monoclinic Cs<sub>3</sub>K<sub>2</sub>SnP<sub>3</sub> in P2<sub>1</sub>/c, temperature: 300 | r²SCAN+rVV10 | r2SCAN BTE lattice thermal conductivity along c at 300 K: 0.44 W/m-K
double perovskite barium indium tantalate, temperature: 300 | DFT (r2SCAN) | r2SCAN BTE lattice thermal conductivity along c at 300 K: 6.91 W/m-K
CaSnN2 in Fd-3m, temperature: 300 | DFT (r2SCAN) | r2SCAN BTE lattice thermal conductivity along c at 300 K: 12.98 W/m-K
wurtzite aluminum antimonide, temperature: 300 | r²SCAN+rVV10 | r2SCAN BTE lattice thermal conductivity along c at 300 K: 44.17 W/m-K; vs expt.: AlSb (F-43m): thermal conductivity 0.57 W/(cm K) (300 K, lattice part)
zincblende zinc sulphide, temperature: 300 | DFT (r2SCAN) | r2SCAN BTE lattice thermal conductivity along c at 300 K: 35.96 W/m-K; vs expt.: thermal conductivity 27.2 W/(m K) (298 K, multispectral-grade CVD)
monoclinic Cs<sub>2</sub>SrSiS<sub>4</sub> in P2<sub>1</sub>/c, temperature: 300 | DFT (r2SCAN) | r2SCAN BTE lattice thermal conductivity along c at 300 K: 0.56 W/m-K
cubic hafnium oxysulfide (HfOS) in P2<sub>1</sub>3, temperature: 300 | DFT (r2SCAN) | r2SCAN BTE lattice thermal conductivity along c at 300 K: 9.09 W/m-K
calcite-type aluminum orthoborate, temperature: 300 | DFT (r2SCAN) | r2SCAN BTE lattice thermal conductivity along c at 300 K: 42.54 W/m-K
tetragonal SrAl<sub>2</sub>Te<sub>4</sub> in I422, temperature: 300 | r²SCAN+rVV10 | r2SCAN BTE lattice thermal conductivity along c at 300 K: 2.95 W/m-K
La3Cu3BiSb3 in R3c, temperature: 300 | DFT (r2SCAN) | r2SCAN BTE lattice thermal conductivity along c at 300 K: 2.43 W/m-K
tetragonal CdGa<sub>2</sub>SiP<sub>4</sub> in I-42m, temperature: 300 | DFT (r2SCAN) | r2SCAN BTE lattice thermal conductivity along c at 300 K: 20.84 W/m-K
monoclinic ordered Hf<sub>0.5</sub>Ti<sub>0.5</sub>S<sub>3</sub> in Pm, temperature: 300 | r²SCAN+rVV10 | r2SCAN BTE lattice thermal conductivity along c at 300 K: 1.39 W/m-K